B2GP-PLYP-D3(BJ)//ωB97X-D3(BJ) gives the RhBr₂⁺ + O + 2e⁻ channel in electron ionization of gaseous RhOBr₂ (remark: not checked against measurements; a ground state's spin is unsure; spin-contaminated) a thermochemical reaction threshold ΔE(0 K) of 13.70 eV.

GGA-PBEsol predicts that wurtzite GaN with 4.17% Zn and 4.17% Ti on the cation sublattice (stress-free, one quasi-random Ga44Zn2Ti2N48 cell, single domain) (remark: not checked against measurements) has a piezoelectric coefficient e33 of 0.78 C/m2, a piezoelectric coefficient e31 of -0.41 C/m2, a piezoelectric coefficient e15 of -0.27 C/m2 and an e31,f piezoelectric coefficient of a substrate-clamped film of -0.62 C/m2.

DD-PBE0 on HSE06 geometries predicts that a pair made of Al substituting for Zn and a missing In atom (AlZn–VIn) in monoclinic IGZO (P2/m) (Ga and Zn ordered in rows, charge -1, spin 1/2, on the In site with 6 O at a mean 2.19 Å, about Cs symmetry, nucleus: Al with 4 O at 1.75 to 1.84 Å, part of the defect, 5.74 Å from the atom with the most spin) (remark: the isotropic part lacks core polarization) has a ²⁷Al isotropic hyperfine coupling constant of -0.01 MHz and a ²⁷Al dipolar hyperfine coupling b (A_∥ = a_iso + 2b) of 0.10 MHz.

PBEsol ΔSCF on r²SCAN+rVV10 geometries gives an N atom (in C2H6N; bonded to 2 C, and to Si of the surface) of reacted Mo(NMe2)4 (split into C6H18MoN3 (on O) and C2H6N (on Si)) on SiO₂ (amorphous, dried, strained and exposed Si, free OH: 1.4/nm²) (coverage 0.69 per nm²) (remark: its lab check passed, but had no case like this; one small patch, and a learned potential made the glass; the surface is metastable, as it has a lower form; other products may be lower) a N 1s BE (vs. E_vac of the adsorbate-free surface, one-point calibration to experiment) of 404.26 eV.

CCSD(T)//ωB97X-D3(BJ) (ωB97X-V for some structures) gives the gas-phase oxidative addition MoCp(CO)(NO) + H2O → MoHCp(OH)(CO)(NO) (remark: the same calculation in ωB97M-V missed its lab check on transition metals' reaction enthalpies) a ΔH of reaction at 298 K of -76.2 kJ/mol.

scalar-relativistic r²SCAN predicts that an isolated pair of neutral V and Ir atoms (lowest electronic state found) has an energy of the highest occupied orbital at an internuclear distance of 1.3 Å of -3.41 eV, an energy of the highest occupied orbital at an internuclear distance of 1.4 Å of -3.53 eV, an energy of the highest occupied orbital at an internuclear distance of 1.5 Å of -3.64 eV, an energy of the highest occupied orbital at an internuclear distance of 1.6 Å of -3.75 eV and an energy of the highest occupied orbital at an internuclear distance of 1.8 Å of -3.80 eV.

rev-vdW-DF2//r²SCAN+rVV10 predicts that the reaction N-H* + HfCpCl3 → N-Hf(C5H5)Cl2* + HCl (HfCpCl3 = trichloro(cyclopentadienyl)hafnium) on amorphous Si3N4 with 4.3 NH2 and 4.3 NH per nm² (1.16 nm² cell) (remark: not checked against measurements; its edge-sharing tetrahedra may be unusually reactive; one patch of a glass that a learned potential made; the adsorbed by-product has given its proton to another atom; the slab has a lower form) has a reaction energy before product desorption, relative to the separated reactants of -0.74 eV and an energy cost of desorbing the volatile by-product of 0.60 eV.

transition-state theory on optB88-vdW//r²SCAN+rVV10 predicts that the reaction H2 → H* + H* on bare NiSi(010) surface, indexed in Pnma with b as the shortest axis (1.13 nm² cell, gas at 10 Pa) (remark: r2SCAN+rVV10 missed its lab check on barriers; the slab has a lower form) has an Arrhenius activation energy of the surface reaction starting from the adsorbed state at 250 °C of 0.36 eV, a log10 of the forward rate constant from the adsorbed state (s⁻¹) at 250 °C of 9.4, a common logarithm of the rate coefficient for the reverse process (per second) at 250 °C of 11.4 and a log10 of the reactive sticking coefficient at 250 °C of -5.4.

binary-encounter-Bethe (BEB) theory on Hartree-Fock orbitals with an ωB97M-V threshold gives gaseous TeMe(CF3) (name: methyl(trifluoromethyl)tellurium) (remark: not checked against measurements) an electron-impact TICS at 10 eV of 0.354 Å², an electron-impact TICS at 12 eV of 0.934 Å², an electron-impact TICS at 15 eV of 2.03 Å², an electron-impact TICS at 20 eV of 3.88 Å², an electron-impact TICS at 30 eV of 7.25 Å² and an electron-impact TICS at 50 eV of 10.3 Å².

RPBE//r²SCAN+rVV10 gives (dimethylamino)trimethylsilane adsorbed on clean Mo(110) surface (1.12 nm² cell) (remark: not checked against measurements) a molecular adsorption energy (negative if bound) of 0.55 eV.

r²SCAN+rVV10 predicts that a Hf atom (bonded to 10 C and 2 Cl, and to Ru of the surface) of intact adsorbed HfCp2Cl2 on clean Ru(0001) surface (coverage 0.99 per nm²) (remark: at best metastable, as a reacted form is lower) has a smallest bond length d(Hf–C) of 2.51 angstrom, a max. Hf-C bond distance of 2.58 angstrom, a smallest bond length d(Hf–Cl) of 2.66 angstrom, a max. Hf-Cl bond distance of 2.71 angstrom, an interatomic distance of the Hf-Ru bond (adsorbate to substrate) of 2.84 angstrom and a height relative to the topmost heavy atom of the surface before adsorption of 2.8 angstrom.

r²SCAN with HSE06 band edges + a polaron self-interaction correction gives La substituting for Al (LaAl) in alpha-aluminum fluoride a zero-phonon line for electron capture in charge state +1 of 8.32 eV, a lattice relaxation energy for electron capture by the +1 charge state of 2.67 eV, a ⟨ħω⟩ (e⁻ capture, initial q = +1) of 65 meV, a lower limit of the Huang-Rhys parameter for electron capture at q = +1 of 41.2, a classical barrier for nonradiative electron capture in the +1 charge state of 2.99 eV and a PL band width W(300 K) for electron capture by the +1 state of 1.06 eV.

GGA-PBEsol gives a single Mn adatom on a MoS₂ monolayer (remark: the same calculation in r2SCAN+rVV10 missed its lab check on barriers; assumes that the spin changes freely along the path; functionals disagree on its spin) an adatom migration barrier for hopping in the most favorable direction of 0.654 eV.

r²SCAN+rVV10 gives the etch step (*Si)SiH(OH)2 + HF(g) → *SiH + SiHF(OH)2(g) (HF breaking the last Si-Si back bond) on Si(111), with one H on each top Si atom (1.15 nm² cell) a ZPE(TS) − ZPE(adsorbed reactant) of -0.12 eV, a ZPE correction to the transition-state energy relative to the separated reactants of -0.03 eV, a vibrational zero-point correction to ΔE_ads of the unreacted molecule of 0.1 eV and a zero-point contribution to ΔE_rxn from separated reactants to separated products of 0.01 eV.

RPBE ΔSCF on r²SCAN+rVV10 geometries predicts that a surface W atom (bonded to 10 W, and to 2 N of the adsorbate; level with the adsorbate-free surface's top heavy atom; one of 2 alike) beside intact adsorbed N2 on clean W(110) surface (coverage 0.88 per nm²) (remark: its lab check passed, but had no case like this) has a W 4f7/2 core-level binding energy (CLBE, Fermi-level reference, aligned to one measured peak) of 31.50 eV and a W 4f7/2 CLS relative to the substrate component of 0.11 eV.

r²SCAN-D4/SMD//B3LYP-D4 with 12 explicit outer waters predicts that the aqueous equilibrium [In(C6H5N3)(H2O)5]³⁺ ⇌ [In(C6H4N3)(H2O)5]²⁺ + H⁺ (ligand, in any protonation state: benzotriazole) (remark: the same calculation in ωB97M-V/SMD missed its lab check; the method's mean absolute error on like measurements is 2.6 log units) has a pKa value at 25 °C of 2.8.

ωB97M-V without VV10//ωB97X-D3(BJ) gives gaseous SiCpCl2 (name: dichloro(cyclopentadienyl)silicon) (remark: not checked against measurements) an isotropic static electronic polarizability of 16.7 Å3.

HSE gives W substituting for Hf (WHf) in m-hafnium oxide (charge +1, spin 1/2, about C1 symmetry, nucleus: Hf with 7 O at 2.03 to 2.24 Å, 3.3 Å from the atom with the most spin) a site spin magnetisation (Voronoi-cell integration) of 0.001 electrons.

r²SCAN gives Mo substituting for Rh at the unstable stacking fault for 1/6[112̄] slip on (111) in cubic rhodium (Fm3̄m) (remark: not checked against measurements) a segregation energy at the site closest to the fault plane (negative = bound) of 0.062 eV, a minimum segregation energy among sites near the fault, negative if attractive of -0.131 eV and a Δγ per 1% of sites (dilute random solution estimate) of -3.4 mJ/m².

DD-PBE0 + transition-state theory with r²SCAN prefactors predicts that V_O defect in amorphous In-Ga-Zn oxide, In/Ga/Zn = 4/1/1 (mean over sites) (remark: a learned potential made the glass; not checked against measurements) has a log₁₀ Γ_v (Γ_v in s⁻¹), minimum-barrier vacancy hop, charge +2, T = 100 °C of 5.2, a log₁₀ Γ_v (Γ_v in s⁻¹), minimum-barrier vacancy hop, charge +2, T = 250 °C of 7.4 and a log₁₀ Γ_v (Γ_v in s⁻¹), minimum-barrier vacancy hop, charge +2, T = 400 °C of 8.7.

r²SCAN+rVV10 gives the etch step *AlCl + *Cl → AlCl2(g) (the Al is an adatom, and takes Cl from the terrace) on NiAl(110) with 1.1 Cl per nm² on its terrace (0.92 nm² cell) (remark: not checked against measurements; a higher saddle may lie on the way; the open-shell product is less sure) an overall barrier including desorption (largest rise from any state to a later one) of 3.19 eV.

r²SCAN+rVV10 with HSE06 band edges gives interstitial B (Bᵢ) in monoclinic arsenic triselenide (C2/m) (in the growth that favours it most, with chemical potentials relative to the elements of -0.27 eV for B) (remark: a lower state may be missing; not checked against measurements) a formation energy for E_F in the middle of the band gap of 0.80 eV.

r²SCAN+rVV10 gives MoCl5 adsorbed on a full inhibitor layer of butanethiol (bound by BuSH → C4H9S* + H*; 5.1 per nm²) on bare C54-TiSi2(001) (1.57 nm² cell) (remark: the adsorbed precursor is ionized, so this holds only at about one per cell; the slab has a lower form) a closest approach of the molecule's Cl to any inhibitor H atom of 2.64 angstrom, a h(Mo) of the precursor above the uppermost heavy atom of the unperturbed layer of 1.8 angstrom and a net molecular charge in the adsorbed state (Bader partitioning) of -0.69 e.

ωB97M-V//ωB97X-D3(BJ) gives the gas-phase dissociation TiCl3(OEt)⁺ → TiCl2(OEt)⁺ + Cl (remark: not checked against measurements; the ion is at best metastable) a dissociation energy D_0 of 1.67 eV.

HSE06 on r²SCAN+rVV10 geometries predicts that wurtzite AlN with 25% Mg and 8.33% Mo on the cation sublattice (stress-free, one quasi-random Al32Mg12Mo4N48 cell, lowest unconstrained path found for polarization reversal in 48 formula units) has a computed band gap E_g (at the transition state) of 1.00 eV.

scalar-relativistic CCSD(T) predicts that the Ar + Ga system (two neutral atoms in free space) (lowest electronic state found, relative to the separate atoms) (remark: not checked against measurements) has a V(r = 1.5 Å) of 13.40 eV, a V(r = 1.6 Å) of 9.305 eV, a V(r = 1.8 Å) of 4.645 eV, a V(r = 2 Å) of 2.409 eV, a V(r = 2.2 Å) of 1.270 eV and a V(r = 2.4 Å) of 0.662 eV.

r²SCAN predicts that a pair made of a Si-on-C antisite and interstitial F (Si_C–Fᵢ) in 4H-silicon carbide (P6₃mc) (4H polytype, charge +1, Cs symmetry, local vibrational mode: the 2nd highest of 2, in a phonon gap) has an angle between the c axis and the displacement of the defect Si atom of 83 °.

LAK gives φ-AgIn₂ (remark: not checked against measurements) an A_FS (sum of spin-up and spin-down) of 32.1 Å⁻², an average carrier speed at the Fermi level of 13.5 ×10⁵ m/s and a N(E_F) of 0.358 states/(eV atom).

RPBE on rescaled PBEsol geometries gives the solute element Mn at the (100)-oriented free surface of cubic copper (Fm3̄m) (unreconstructed, with the step along [011], on the vicinal (9 -1 1) surface with terraces 11.4 Å wide, one Mn per 7.6 Å of step, with Mn in place of a top-layer Cu atom in the terrace's middle) a magnetic moment on the Mn atom of 4.1 μB.

PBE0-D3(BJ)//ωB97X-D3(BJ) gives the gas-phase dissociative ionization e⁻ + SnMe(OH)3 → SnMe(OH)2⁺ + OH + 2 e⁻ (remark: not checked against measurements) a thermochemical reaction threshold ΔE(0 K) of 10.98 eV.

B3LYP-D4/C-PCM with no outer waters predicts that [MoF₇]⁻ in aqueous solution (capped octahedral, singlet) has an E_ZPE of 41.9 kJ/mol, a harmonic frequency ω of the symmetric stretching vibration of the bonds around Mo of 661 cm-1 and a co-ordination number of the molybdenum centre of 7.

harmonic transition-state theory on RPBE//rev-vdW-DF2 gives PO* dissociation to O* and P* on the Ir(211) surface a lg(k_fwd/s⁻¹) at 200 °C of 2.1, a lg(k_fwd/s⁻¹) at 300 °C of 3.9, a lg(k_fwd/s⁻¹) at 400 °C of 5.1 and a log10 k_b (s⁻¹ per site, unit coverages) at 300 °C of 1.2.